Computed values

Formula & Symmetry & Method & Bulk elastic modulus [GPa] \\
\hline
CrNb$_3$ & Immm, orthorhombic & PBEsol & 196 \\
Ag$_5$AuCa$_2$Ga$_4$ & Immm, orthorhombic & PBEsol & 83 \\
ordered Ba$_{0.25}$Ca$_{0.75}$Se & Cmmm, orthorhombic & SevenNet-l3i5+D3(BJ) (machine-learned potential) & 47 \\
ordered MgPbP$_{0.5}$As$_{1.5}$ & C2, monoclinic & PET-OMAD-S (machine-learned potential) & 45 \\